HSE06 on r²SCAN geometries predicts that an O atom (bonded to 1 In, 1 Ga and 2 Zn at 1.85 to 2.36 Å) in non-crystalline InGaZnO$_{4}$ (no defects, quench #4) (remark: such values missed their lab check; a learned potential made the glass) has a ¹⁷O quadrupolar coupling constant C_Q of -3.32 MHz.